Computed values

According to PBEsol, SrAg2PbCl6 [R-3] (+0.75% uniaxial strain along [1-100]) has a strain energy of 0.081 meV per atom and a uniaxial normal stress (compression negative) of 0.122 GPa.